FrCoAlF6 (Imma) by r²SCAN+U shifted to the HSE06 gap → n_∞ 1.50, optical permittivity ε_opt 2.25, index of refraction n for 589 nm light 1.51, zero-frequency electronic birefringence Δn(0) 0.009, birefringence value (Δn) at λ = 589 nm 0.010, Abbe number V_d 91
Ca2IrGa (R3m) by r²SCAN+rVV10 → unscreened Drude plasma energy 3.89 eV, lowest principal unscreened plasma frequency 3.70 eV, energy of the lowest-lying plasmon 8.12 eV, solar absorptance of an opaque sample 40 %, luminous transmittance T_lum for a 10 nm thin film 34 %, spectral width of the hyperbolic regime 0.00 eV
K2NaCu2Cl6 (C2/m) by r²SCAN+U+rVV10 → unsigned quadrupole coupling constant (QCC) of Na 1.28 MHz, max. NQR freq. (Na) 0.712 MHz, principal EFG component V_zz at the Cu site -3.63 ×10²¹ V/m², asymmetry parameter of the electric field gradient at Cu 0.34, unsigned quadrupole coupling constant (QCC) of Cu 19.3 MHz, max. NQR freq. (Cu) 9.84 MHz
AlHf3N2 (P6_3/mmc) by r²SCAN → imaginary part of the interband dielectric function at 3 eV 12, imaginary part of the interband dielectric function at 5 eV 5.5